Task: estimate the HSE result for the vacancy-W pair (VO–WHf) in ordered Hf0.5Zr0.5O2 [No. 7] (polar orthorhombic phase, Hf and Zr in alternate (001) planes, charge -1, spin 1/2, on the O site with 1 Hf and 2 Zr at a mean 2.11 Å, about C1 symmetry, nucleus: W with 5 O at 2.02 to 2.28 Å and 1 Zr at 2.81 Å, part of the defect and with the most spin) (remark: transition-metal guests' couplings missed their lab check; this charge is never the stable one; the ground state is unsure; much of the isotropic part may be the PAW potential's error; the PAW potential made test molecules' isotropic parts too large; the orbital term is left out, and may be large; the isotropic part lacks core polarization; in a test radical the isotropic part was over 25% off the all-electron value).
Answer: principal ¹⁸³W hyperfine value (smallest in size) -88.1 MHz, principal ¹⁸³W hyperfine value (middle in size) -118 MHz and principal ¹⁸³W hyperfine value (largest in size) -168 MHz